Relaxed structures from a DFT study of these cases:
- tetrakis(dimethylamido)hafnium adsorbed on a full inhibitor layer of butyltrihydroxysilane (bound by Si(nBu)(OH)3 + OH* → SiC4H11O3* + H2O; 4.2 per nm²) on amorphous HfO2 with 6.7 OH per nm²
- the reaction [C4H10O3Si]H* + Hf(NMe2)4 → [C4H10O3Si]Hf(NMe2)3* + HNMe2 (Hf(NMe2)4 = tetrakis(dimethylamido)hafnium) at a full inhibitor layer of butyltrihydroxysilane (bound by Si(nBu)(OH)3 + OH* → SiC4H11O3* + H2O; 4.2 per nm²) on amorphous HfO2 with 6.7 OH per nm²
- the reaction Hf(NMe2)4 → HfC8H24N4(H)* (in which the surface's O-H bond parts, with what it took from the surface in brackets; Hf(NMe2)4 = tetrakis(dimethylamido)hafnium) at a full inhibitor layer of butyltrihydroxysilane (bound by Si(nBu)(OH)3 + OH* → SiC4H11O3* + H2O; 4.2 per nm²) on amorphous HfO2 with 6.7 OH per nm²
- the reaction O-H* + Hf(NMe2)4 → O-Hf(NMe2)3* + HNMe2 (Hf(NMe2)4 = tetrakis(dimethylamido)hafnium) at a full inhibitor layer of butyltrihydroxysilane (bound by Si(nBu)(OH)3 + OH* → SiC4H11O3* + H2O; 4.2 per nm²) on amorphous HfO2 with 6.7 OH per nm²
- tetrakis(dimethylamido)hafnium adsorbed on a full inhibitor layer of butyltrihydroxysilane (bound by Si(nBu)(OH)3 + OH* → SiC4H11O3* + H2O; 4.2 per nm²), less one molecule per cell, on amorphous HfO2 with 6.7 OH per nm²
- the reaction Hf(NMe2)4 → HfC8H24N4(H)* (in which the surface's O-H bond parts, with what it took from the surface in brackets; Hf(NMe2)4 = tetrakis(dimethylamido)hafnium) at a full inhibitor layer of butyltrihydroxysilane (bound by Si(nBu)(OH)3 + OH* → SiC4H11O3* + H2O; 4.2 per nm²), less one molecule per cell, on amorphous HfO2 with 6.7 OH per nm²
- the reaction [C4H10O3Si]H* + Hf(NMe2)4 → [C4H10O3Si]Hf(NMe2)3* + HNMe2 (Hf(NMe2)4 = tetrakis(dimethylamido)hafnium) at a full inhibitor layer of butyltrihydroxysilane (bound by Si(nBu)(OH)3 + OH* → SiC4H11O3* + H2O; 4.2 per nm²), less one molecule per cell, on amorphous HfO2 with 6.7 OH per nm²
- the reaction O-H* + Hf(NMe2)4 → O-Hf(NMe2)3* + HNMe2 (Hf(NMe2)4 = tetrakis(dimethylamido)hafnium) at a full inhibitor layer of butyltrihydroxysilane (bound by Si(nBu)(OH)3 + OH* → SiC4H11O3* + H2O; 4.2 per nm²), less one molecule per cell, on amorphous HfO2 with 6.7 OH per nm²

They can include metastable forms and reference structures, such as a clean host or a free molecule. Learned potentials proposed many of the starting structures, and made any amorphous part.

A slab (C24H78Hf29N4O71Si4), relaxed in r2SCAN+rVV10 with the first 49 atoms held:
210
Lattice="11.0452 0 0 -0.3012 10.8186 0 0 0 35" pbc="T T F"
H 3.936 6.808 6
O 4.147 7.473 6.655
H 0.503 1.544 7.021
H 2.618 3.776 7.005
O 1.034 0.885 7.479
O 1.971 3.436 7.627
H 6.892 8.544 7.691
O 1.544 9.102 7.869
O 9.528 8.735 8.066
Hf 3.057 7.979 8.209
H 4.377 10.627 8.22
O 2.018 6.307 8.3
O 4.565 9.685 8.311
O 6.901 8.257 8.61
Hf -0.088 9.996 8.559
O 10.165 4.413 8.75
Hf 2.333 1.742 8.914
O 4.261 1.958 8.916
Hf 1.026 4.792 8.981
H 6.879 6.044 8.958
O 9.872 0.572 9.287
O 6.962 5.309 9.578
O 7.571 2.533 9.751
Hf 8.725 8.243 9.782
O 1.72 0.124 9.932
Hf 5.617 9.168 10.042
O 1.548 3.061 10.13
Hf 8.717 4.309 10.109
O 3.958 7.954 10.117
Hf 5.618 2.347 10.356
O 9.403 6.454 10.389
O 10.53 9.066 10.431
O 5.564 0.263 10.567
Hf 8.797 1.012 10.78
O 7.66 9.826 10.836
O 0.983 5.385 10.872
O 5.046 4.194 10.951
O 6.887 7.56 10.973
O 9.74 2.813 11.216
Hf 6.206 5.764 11.69
O 1.466 8.172 11.661
Hf 0.733 10.249 11.7
Hf -0.152 6.857 11.828
Hf 0.517 3.438 11.92
O 7.726 4.499 11.956
O 4.279 2.079 12.061
O 6.846 1.814 12.203
Hf 3.387 7.977 12.179
O 5.192 9.052 12.168
O 10.035 0.165 12.222
O 1.048 1.49 12.359
O 4.172 6.146 12.367
O 2.868 10.214 12.523
O 10.263 5.04 12.586
Hf 5.212 0.317 12.674
O 9.37 8.104 12.741
Hf 4.007 3.952 12.776
Hf 7.337 8.748 12.767
O 2.03 4.128 13.154
O 6.754 6.907 13.451
Hf 7.439 3.157 13.579
O 5.774 4.347 13.591
O 6.672 10.478 13.61
O 0.495 9.85 13.759
O 0.364 6.862 13.914
Hf 10.797 1.061 13.971
O 8.864 1.751 14.162
O -0.048 3.147 14.162
O 2.87 8.149 14.245
O 4.46 0.293 14.646
O 3.791 2.872 14.59
Hf 10.225 5.124 14.568
Hf 2.352 10.249 14.613
Hf 10.057 8.553 14.67
O 8.244 4.67 14.852
O 7.937 8.724 14.874
H 5.519 5.19 14.997
O 1.608 1.248 15.059
O 6.557 1.949 15.139
Hf 1.852 3.352 15.093
Hf 8.009 0.28 15.326
O 3.142 5.186 15.325
Hf 7.418 6.694 15.346
O 9.661 10.491 15.281
Hf 1.908 6.777 15.378
O 9.424 6.769 15.528
O 5.674 5.698 15.844
O 0.72 5.01 15.851
Hf 4.796 1.895 15.976
O 0.508 8.203 16.159
H 8.141 4.108 16.427
H 0.991 8.913 16.634
O 2.393 9.859 16.605
O 6.514 10.023 16.895
O 8.541 1.264 17.023
O 2.937 3.145 16.98
Hf 4.103 5.068 17.132
O 2.981 6.91 17.146
O 7.07 7.471 17.223
O 5.447 3.431 17.25
H 6.413 3.624 17.33
H 5.7 10.516 17.252
O 10.58 2.899 17.366
O 8.092 3.901 17.392
O 4.68 0.504 17.502
H 10.865 3.813 17.501
H 9.61 9.642 17.668
Si 9.004 2.572 17.808
H 3.13 7.656 17.762
H 2.612 2.905 17.858
H 9.625 7.16 17.885
Si 7.237 8.916 17.916
Si 3.103 10.406 17.957
H 1.587 1.089 18.116
H 6.179 6.671 18.147
C 8.997 9.151 18.431
O 5.397 6.147 18.511
H 0.694 5.982 18.568
C 9.571 7.767 18.792
O 3.611 9.049 18.772
C 2.116 0.53 18.901
H 0.573 8.423 18.859
H 4.564 9 19.006
O 3.491 4.828 19.1
O 6.25 8.995 19.245
H 1.074 10.599 19.207
H 4.279 2.305 19.329
H 9.018 9.823 19.297
C -0.104 7.791 19.447
H 8.883 7.234 19.465
C 8.747 2.389 19.634
C 0.479 6.39 19.56
H 7.766 1.899 19.719
H 10.271 0.834 19.769
Si 4.662 5.582 19.903
H 1.788 2.344 20.014
C 2.432 1.46 20.099
H 8.621 3.376 20.087
H 10.818 5.717 20.055
H 1.408 6.369 20.132
H 6.607 8.824 20.123
H 4.944 0.05 20.294
C 3.87 1.952 20.278
C 9.79 1.58 20.413
H 6.087 3.703 20.382
H 7.817 5.379 20.4
H 3.493 7.446 20.4
H -0.177 8.253 20.437
H 10.6 2.243 20.737
O 4.121 6.852 20.839
C 4.828 0.949 20.902
H 3.828 2.833 20.922
C 5.857 4.629 20.921
H 2.119 0.97 21.025
H 5.825 1.383 21.02
H 1.486 9.402 21.182
H 8.404 0.196 21.289
C 7.161 5.354 21.278
H 3.213 9.383 21.509
C 9.202 0.871 21.629
H 6.962 6.394 21.56
H 5.345 4.326 21.839
H 5.329 8.965 21.818
H 10.427 10.166 21.787
H 4.484 0.641 21.893
H 9.938 4.903 21.861
H 2.06 3.529 22.048
C 2.233 9.279 21.98
H 7.028 8.51 22.134
H 8.71 1.606 22.275
H 7.886 3.589 22.263
H 1.403 5.149 22.298
C 10.239 0.092 22.419
C 7.866 4.669 22.446
H -0.005 7.911 22.637
C 6.044 8.721 22.609
C 9.277 5.178 22.686
N 2.109 8.018 22.664
H 2.109 10.136 22.665
H 11.019 0.756 22.802
C 1.969 4.346 22.78
H 9.295 6.268 22.768
H 4.255 2.947 23.226
N 3.262 4.824 23.227
H 6.196 9.637 23.204
H 7.253 4.811 23.343
Hf 3.661 6.832 23.305
C 0.837 7.906 23.346
H 9.498 10.386 23.269
N 5.581 7.617 23.409
H 1.363 3.962 23.618
H 9.707 4.77 23.603
C 4.014 3.789 23.896
H 0.777 6.972 23.913
H 7.504 7.079 24.119
H 0.672 8.735 24.053
H 4.959 4.184 24.283
C 6.506 7.357 24.493
H 3.46 3.366 24.749
H 6.14 6.545 25.125
H 6.64 8.242 25.135
N 3.308 6.969 25.318
H 4.125 8.908 25.342
H 2.342 5.144 25.665
C 3.576 8.223 25.995
C 2.564 6.08 26.178
H 2.647 8.728 26.305
H 1.606 6.525 26.497
H 4.18 8.076 26.904
H 3.12 5.84 27.098

A slab (C24H78Hf29N4O71Si4), relaxed in r2SCAN+rVV10 with the first 49 atoms held:
210
Lattice="11.0452 0 0 -0.3012 10.8186 0 0 0 35" pbc="T T F"
H 3.936 6.808 6
O 4.147 7.473 6.655
H 0.503 1.544 7.021
H 2.618 3.776 7.005
O 1.034 0.885 7.479
O 1.971 3.436 7.627
H 6.892 8.544 7.691
O 1.544 9.102 7.87
O 9.528 8.735 8.066
Hf 3.057 7.979 8.209
H 4.377 10.627 8.22
O 2.018 6.307 8.3
O 4.565 9.685 8.311
O 6.901 8.257 8.61
Hf -0.088 9.996 8.559
O 10.165 4.413 8.75
Hf 2.333 1.742 8.914
O 4.261 1.958 8.916
Hf 1.026 4.792 8.981
H 6.879 6.044 8.958
O 9.872 0.572 9.287
O 6.962 5.309 9.578
O 7.571 2.533 9.751
Hf 8.725 8.243 9.782
O 1.72 0.124 9.932
Hf 5.617 9.168 10.042
O 1.548 3.061 10.13
Hf 8.717 4.309 10.109
O 3.958 7.954 10.117
Hf 5.618 2.347 10.356
O 9.403 6.454 10.389
O 10.53 9.066 10.431
O 5.564 0.263 10.567
Hf 8.797 1.012 10.78
O 7.66 9.826 10.836
O 0.983 5.385 10.872
O 5.046 4.194 10.951
O 6.887 7.56 10.973
O 9.74 2.813 11.216
Hf 6.206 5.764 11.69
O 1.466 8.172 11.661
Hf 0.733 10.249 11.7
Hf -0.152 6.857 11.828
Hf 0.517 3.438 11.92
O 7.726 4.499 11.956
O 4.279 2.079 12.061
O 6.846 1.814 12.203
Hf 3.387 7.977 12.179
O 5.192 9.052 12.168
O 10.03 0.163 12.224
O 1.046 1.487 12.348
O 4.171 6.148 12.37
O 2.866 10.216 12.532
O 10.254 5.043 12.582
Hf 5.209 0.317 12.676
O 9.374 8.104 12.74
Hf 4.011 3.95 12.777
Hf 7.338 8.742 12.764
O 2.036 4.129 13.151
O 6.758 6.904 13.452
Hf 7.44 3.155 13.585
O 5.777 4.349 13.594
O 6.672 10.476 13.598
O 0.495 9.848 13.755
O 0.369 6.853 13.908
Hf 10.794 1.063 13.965
O -0.042 3.149 14.127
O 8.865 1.753 14.17
O 2.876 8.153 14.254
O 3.794 2.86 14.586
Hf 10.217 5.116 14.564
Hf 2.346 10.244 14.619
O 4.459 0.275 14.658
Hf 10.06 8.552 14.666
O 8.246 4.66 14.885
O 7.943 8.725 14.867
O 1.612 1.246 15.034
H 5.531 5.183 14.995
O 6.549 1.938 15.124
Hf 1.852 3.339 15.081
Hf 8.003 0.26 15.311
O 3.146 5.167 15.324
O 9.663 10.492 15.277
Hf 7.423 6.693 15.353
Hf 1.913 6.759 15.362
O 9.432 6.77 15.525
O 5.68 5.691 15.846
O 0.718 4.999 15.85
Hf 4.797 1.885 15.977
O 0.536 8.205 16.137
H 8.177 4.114 16.549
H 0.999 8.918 16.628
O 2.336 9.936 16.648
O 6.495 9.99 16.834
O 8.479 1.23 17.035
O 2.949 3.134 16.972
O 10.598 2.837 17.076
Hf 4.115 5.053 17.129
O 3.005 6.909 17.115
H 10.897 3.752 17.189
O 7.087 7.46 17.226
H 5.725 10.493 17.232
O 5.458 3.418 17.26
H 6.419 3.591 17.374
O 4.648 0.531 17.525
O 8.169 3.859 17.501
H 9.611 9.656 17.581
Si 9.104 2.504 17.75
H 3.203 7.678 17.681
H 2.639 2.907 17.857
Si 7.239 8.921 17.914
H 9.637 7.183 17.997
Si 3.097 10.419 17.988
H 6.162 6.695 18.154
C 9.008 9.211 18.378
O 5.4 6.136 18.515
H 0.61 8.518 18.684
O 3.732 9.038 18.68
H 0.537 5.998 18.751
C 9.617 7.878 18.841
H 1.988 1.408 18.899
O 3.462 4.843 19.096
C 2.279 0.406 19.238
H 5.421 8.967 19.173
H 9.008 9.942 19.194
O 6.388 9.013 19.292
H 1.038 10.661 19.254
C -0.017 7.981 19.403
H 3.47 8.616 19.517
C 9.306 2.22 19.574
H 8.971 7.413 19.599
H 9.622 1.173 19.662
H 0.197 3.178 19.671
C 0.577 6.605 19.661
Si 4.55 5.725 19.894
H 1.622 6.644 19.966
H 8.329 2.273 20.073
H 4.952 0.82 20.19
H 4 2.284 20.304
C 10.333 3.104 20.281
H -0.02 8.585 20.321
H 9.954 4.129 20.366
H 0.017 6.076 20.436
H 6.066 3.966 20.493
O 3.978 7.109 20.577
C 2.868 0.483 20.653
C 4.152 1.3 20.766
H 7.317 6.156 20.839
H 2.764 10.286 21.021
C 5.644 4.803 21.065
H 2.122 0.904 21.338
H -0.026 1.534 21.566
H 1.707 3.366 21.609
C 6.77 5.657 21.65
H 3.915 7.201 21.565
C 10.732 2.588 21.659
H 5.532 9.075 21.678
H 7.249 8.727 21.81
H 8.169 4.052 21.868
H 5.052 4.347 21.867
H 1.739 7.777 21.885
H 6.667 10.386 22.018
C 4.582 1.461 22.217
H 9.448 6.186 22.232
C 6.437 9.333 22.232
H 5.546 1.969 22.303
H 9.863 2.603 22.328
C 0.83 3.389 22.264
H 6.351 6.47 22.258
H 0.548 4.437 22.386
C 7.758 4.856 22.487
H 2.736 5.481 22.457
H 4.678 0.488 22.71
H 3.844 2.042 22.78
C 2.055 8.049 22.9
H 2.193 9.134 22.927
C 8.884 5.715 23.042
H 1.128 3.006 23.244
H 7.222 4.359 23.306
N 3.286 7.359 23.285
C 3.041 5.926 23.414
H 9.586 5.13 23.641
H 1.224 7.798 23.576
H 8.489 6.516 23.673
N 6.266 9.096 23.651
H 3.942 5.405 23.753
H 8.335 8.855 24.027
H 2.238 5.714 24.134
H 7.717 10.489 24.301
C 7.467 9.422 24.395
H 6.219 6.06 24.551
Hf 4.612 8.36 24.558
H 5.346 0.659 25.248
H 3.649 1.163 25.245
H 7.343 9.197 25.458
N 3.681 9.906 25.458
C 6.059 6.035 25.636
H 1.582 10.204 25.557
C 4.368 0.46 25.691
H 2.119 8.543 25.842
H 5.633 5.05 25.878
C 2.378 9.596 26.013
H 7.054 6.094 26.104
N 5.195 7.121 26.052
H 4.423 0.685 26.766
H 2.346 9.764 27.099
C 4.997 7.154 27.481
H 4.529 6.229 27.848
H 4.352 7.992 27.755
H 5.949 7.271 28.022

A slab (C24H78Hf29N4O71Si4), relaxed in r2SCAN+rVV10 with the first 49 atoms held:
210
Lattice="11.0452 0 0 -0.3012 10.8186 0 0 0 35" pbc="T T F"
H 3.936 6.808 6
O 4.147 7.473 6.655
H 0.503 1.544 7.021
H 2.618 3.776 7.005
O 1.034 0.885 7.479
O 1.971 3.436 7.627
H 6.892 8.544 7.691
O 1.544 9.102 7.87
O 9.528 8.735 8.066
Hf 3.057 7.979 8.209
H 4.377 10.627 8.22
O 2.018 6.307 8.3
O 4.565 9.685 8.311
O 6.901 8.257 8.61
Hf -0.088 9.996 8.559
O 10.165 4.413 8.75
Hf 2.333 1.742 8.914
O 4.261 1.958 8.916
Hf 1.026 4.792 8.981
H 6.879 6.044 8.958
O 9.872 0.572 9.287
O 6.962 5.309 9.578
O 7.571 2.533 9.751
Hf 8.725 8.243 9.782
O 1.72 0.124 9.932
Hf 5.617 9.168 10.042
O 1.548 3.061 10.13
Hf 8.717 4.309 10.109
O 3.958 7.954 10.117
Hf 5.618 2.347 10.356
O 9.403 6.454 10.389
O 10.53 9.066 10.431
O 5.564 0.263 10.567
Hf 8.797 1.012 10.78
O 7.66 9.826 10.836
O 0.983 5.385 10.872
O 5.046 4.194 10.951
O 6.887 7.56 10.973
O 9.74 2.813 11.216
Hf 6.206 5.764 11.69
O 1.466 8.172 11.661
Hf 0.733 10.249 11.7
Hf -0.152 6.857 11.828
Hf 0.517 3.438 11.92
O 7.726 4.499 11.956
O 4.279 2.079 12.061
O 6.846 1.814 12.203
Hf 3.387 7.977 12.179
O 5.192 9.052 12.168
O 10.032 0.163 12.223
O 1.046 1.487 12.349
O 4.172 6.148 12.371
O 2.867 10.216 12.531
O 10.255 5.043 12.583
Hf 5.212 0.318 12.676
O 9.373 8.103 12.741
Hf 4.011 3.95 12.777
Hf 7.338 8.741 12.765
O 2.036 4.129 13.152
O 6.757 6.904 13.453
Hf 7.44 3.156 13.586
O 5.776 4.347 13.594
O 6.673 10.475 13.598
O 0.495 9.848 13.755
O 0.367 6.854 13.909
Hf 10.794 1.063 13.965
O -0.043 3.149 14.128
O 8.864 1.752 14.169
O 2.874 8.152 14.253
O 3.793 2.861 14.586
Hf 10.217 5.117 14.564
Hf 2.347 10.246 14.615
O 4.46 0.277 14.656
Hf 10.059 8.552 14.668
O 8.245 4.66 14.885
O 7.942 8.725 14.868
O 1.612 1.246 15.034
H 5.53 5.182 14.995
O 6.551 1.939 15.125
Hf 1.85 3.339 15.082
Hf 8.003 0.261 15.313
O 3.143 5.168 15.325
O 9.663 10.492 15.277
Hf 7.422 6.694 15.356
Hf 1.912 6.762 15.363
O 9.431 6.77 15.527
O 5.679 5.691 15.846
O 0.716 5 15.85
Hf 4.796 1.886 15.975
O 0.533 8.204 16.14
H 8.18 4.114 16.549
H 1 8.919 16.626
O 2.339 9.93 16.642
O 6.497 9.992 16.84
O 8.486 1.232 17.033
O 2.949 3.134 16.971
O 10.606 2.84 17.081
Hf 4.112 5.053 17.128
O 3.009 6.912 17.114
H 10.901 3.757 17.188
O 7.084 7.46 17.228
H 5.727 10.494 17.236
O 5.457 3.419 17.26
H 6.417 3.592 17.375
O 4.643 0.534 17.523
O 8.175 3.859 17.501
H 9.615 9.636 17.578
H 3.204 7.68 17.682
Si 9.11 2.505 17.751
H 2.638 2.906 17.855
Si 7.238 8.918 17.919
H 9.629 7.168 18.033
Si 3.092 10.421 17.982
H 6.161 6.686 18.169
C 9.009 9.207 18.38
O 5.402 6.123 18.523
H 0.615 8.477 18.698
O 3.729 9.045 18.683
H 1.97 1.409 18.885
H 0.508 5.965 18.876
C 9.609 7.877 18.866
O 3.447 4.85 19.091
C 2.259 0.406 19.221
H 5.421 8.969 19.181
H 9.012 9.949 19.186
H 1.02 10.658 19.222
O 6.388 9.012 19.298
C -0.028 7.983 19.434
H 3.46 8.628 19.52
C 9.309 2.214 19.574
H 8.958 7.427 19.629
H 9.635 1.169 19.654
H 0.193 3.184 19.691
C 0.542 6.611 19.758
Si 4.54 5.719 19.897
H 8.331 2.251 20.069
H 1.584 6.649 20.077
H 4.91 0.853 20.172
C 10.324 3.1 20.293
H -0.03 8.625 20.326
H 3.94 2.298 20.354
H 9.938 4.122 20.383
H 6.014 3.927 20.496
H -0.037 6.124 20.547
C 2.834 0.472 20.642
O 3.981 7.107 20.581
C 4.11 1.299 20.774
H 7.31 6.088 20.89
H 2.737 10.272 20.997
C 5.604 4.767 21.071
H 2.08 0.876 21.327
H -0.033 1.524 21.571
H 3.934 7.201 21.568
C 10.715 2.575 21.671
H 1.689 3.36 21.653
C 6.742 5.586 21.684
H 5.596 9.031 21.724
H 7.307 8.641 21.812
H 8.124 3.964 21.877
H 4.989 4.316 21.858
H 1.799 7.941 21.904
H 6.766 10.303 22.096
C 4.553 1.407 22.226
H 5.502 1.938 22.325
H 9.84 2.577 22.331
C 0.801 3.38 22.294
H 6.334 6.396 22.304
C 6.515 9.247 22.272
H 0.512 4.426 22.412
H 2.628 5.567 22.417
H 9.398 6.083 22.374
C 7.699 4.744 22.517
H 4.684 0.416 22.672
H 3.806 1.938 22.823
C 2.125 8.16 22.929
H 2.337 9.231 22.991
C 8.813 5.57 23.144
H 1.085 2.998 23.278
H 7.136 4.217 23.298
N 3.304 7.377 23.3
C 2.96 5.962 23.387
H 1.273 7.947 23.593
H 9.498 4.953 23.729
H 3.819 5.37 23.712
N 6.362 8.958 23.684
H 8.401 6.337 23.806
H 8.434 8.669 24.017
H 2.14 5.785 24.1
C 7.579 9.232 24.422
H 7.844 10.299 24.373
H 6.083 5.831 24.565
Hf 4.683 8.277 24.591
H 5.521 0.585 25.223
H 3.835 1.122 25.262
H 7.467 8.961 25.476
N 3.835 9.864 25.501
C 5.921 5.816 25.65
H 1.742 10.197 25.637
C 4.554 0.414 25.698
H 5.386 4.884 25.885
H 2.261 8.535 25.948
H 6.916 5.758 26.117
N 5.187 6.991 26.076
C 2.539 9.588 26.09
H 4.645 0.657 26.767
H 2.533 9.781 27.173
C 4.997 7.032 27.506
H 4.454 7.935 27.791
H 4.428 6.163 27.867
H 5.958 7.033 28.043

A slab (C16H54Hf28O71Si4), relaxed in r2SCAN+rVV10 with the first 49 atoms held:
173
Lattice="11.0452 0 0 -0.3012 10.8186 0 0 0 32.5" pbc="T T F"
H 3.936 6.808 6
O 4.147 7.473 6.655
H 0.503 1.544 7.021
H 2.618 3.776 7.005
O 1.034 0.885 7.479
O 1.971 3.436 7.627
H 6.892 8.544 7.691
O 1.544 9.102 7.869
O 9.528 8.735 8.066
Hf 3.057 7.979 8.209
H 4.377 10.627 8.22
O 2.018 6.307 8.3
O 4.565 9.685 8.312
O 6.901 8.257 8.61
Hf -0.088 9.996 8.559
O 10.165 4.413 8.75
Hf 2.333 1.742 8.914
O 4.261 1.958 8.916
Hf 1.026 4.792 8.981
H 6.879 6.044 8.958
O 9.872 0.572 9.287
O 6.962 5.309 9.578
O 7.571 2.533 9.751
Hf 8.725 8.243 9.782
O 1.72 0.124 9.932
Hf 5.617 9.168 10.042
O 1.548 3.061 10.13
Hf 8.717 4.309 10.109
O 3.958 7.954 10.117
Hf 5.618 2.347 10.356
O 9.403 6.454 10.389
O 10.53 9.066 10.431
O 5.564 0.263 10.567
Hf 8.797 1.012 10.78
O 7.66 9.826 10.836
O 0.983 5.385 10.872
O 5.046 4.194 10.951
O 6.887 7.56 10.973
O 9.74 2.813 11.216
Hf 6.206 5.764 11.69
O 1.466 8.172 11.661
Hf 0.733 10.249 11.7
Hf -0.152 6.857 11.828
Hf 0.517 3.438 11.92
O 7.726 4.499 11.956
O 4.279 2.079 12.061
O 6.846 1.814 12.203
Hf 3.387 7.977 12.179
O 5.192 9.052 12.168
O 10.027 0.15 12.22
O 1.04 1.482 12.323
O 4.168 6.146 12.361
O 2.871 10.22 12.539
O 10.282 5.046 12.643
Hf 5.216 0.318 12.672
O 9.377 8.106 12.746
Hf 4.001 3.949 12.781
Hf 7.346 8.756 12.764
O 2.032 4.106 13.158
O 6.741 6.935 13.454
Hf 7.444 3.178 13.564
O 5.767 4.348 13.594
O 6.69 10.49 13.615
O 0.504 9.834 13.742
Hf 10.808 1.059 13.931
O 0.368 6.875 13.929
O 8.876 1.766 14.132
O -0.03 3.127 14.147
O 2.914 8.143 14.245
O 3.798 2.827 14.572
Hf 2.364 10.206 14.62
O 4.488 0.243 14.663
Hf 10.215 5.094 14.661
Hf 10.085 8.549 14.666
O 8.159 4.761 14.77
O 7.97 8.752 14.867
O 1.655 1.191 14.97
H 5.581 5.199 14.977
Hf 1.855 3.319 15.109
O 6.589 1.947 15.153
Hf 8.045 0.299 15.312
O 3.209 5.154 15.277
Hf 1.936 6.736 15.336
Hf 7.44 6.737 15.344
O 9.701 10.51 15.293
O 9.447 6.791 15.567
O 0.813 5.016 15.811
O 5.72 5.704 15.838
Hf 4.808 1.853 15.949
O 0.623 8.244 16.116
H 8.613 4.033 16.268
H 0.604 1.35 16.721
O 9.48 3.977 16.719
H 1.046 8.926 16.675
O 2.367 10.037 16.693
O 0.298 2.254 16.885
O 3.047 3.087 16.947
O 6.645 10.096 16.928
O 8.705 1.419 16.965
H 6.466 3.637 17.057
Hf 4.147 5.047 17.068
O 3.044 6.895 17.09
O 5.538 3.433 17.194
O 7.083 7.49 17.257
H 5.822 10.566 17.285
Si 9.772 2.498 17.431
O 4.778 0.52 17.531
H 3.274 7.674 17.629
H 9.734 8.904 17.583
H 2.661 2.943 17.82
Si 7.301 8.932 17.965
Si 3.211 10.438 18.007
H 6.135 6.736 18.177
C 9.074 9.224 18.394
O 5.395 6.136 18.534
H 9.248 10.296 18.54
O 3.827 9.023 18.636
O 3.465 4.756 19.015
H 1.461 0.442 19.115
H 0.105 4.498 19.078
H 5.502 9.032 19.242
C 2.535 0.51 19.325
H 2.791 1.575 19.266
C 9.86 2.758 19.267
H 0.496 8.153 19.349
H 3.533 8.575 19.449
O 6.468 9.03 19.359
H 0.942 3.027 19.504
H 9.226 7.375 19.525
H 8.929 3.254 19.576
C 0.025 3.594 19.696
C 9.429 8.444 19.669
H 9.865 1.791 19.786
Si 4.487 5.672 19.846
C -0.163 8.621 20.092
H 0.071 9.69 20.089
O 3.807 7.059 20.472
H 8.776 8.77 20.485
H 5.918 3.922 20.67
C 2.82 0.042 20.756
H 2.332 9.784 20.845
H 1.475 5.554 20.934
H 3.884 0.185 20.985
H 7.239 6.076 21.002
C 5.483 4.813 21.141
C 0.001 3.997 21.166
H 10.183 4.649 21.343
H 3.311 6.941 21.286
H 2.141 4.032 21.497
H -0.195 6.997 21.523
C 0.096 8.048 21.477
H 0.916 0.607 21.571
C 1.283 4.702 21.59
H 2.147 1.843 21.708
C 1.977 0.765 21.8
H 10.887 3.108 21.787
C 6.58 5.672 21.78
H 1.15 8.109 21.761
H 4.806 4.433 21.917
H 10.564 8.586 22.233
H 7.916 4.07 22.29
H 6.132 6.546 22.266
H 1.23 5.057 22.623
C 7.417 4.903 22.797
H 9.1 6.267 22.767
C 2.276 0.311 23.221
H 1.781 10.061 23.34
H 3.324 0.488 23.475
H 6.751 4.451 23.54
C 8.447 5.78 23.494
H 1.662 0.841 23.951
H 7.962 6.569 24.073
H 9.076 5.203 24.174
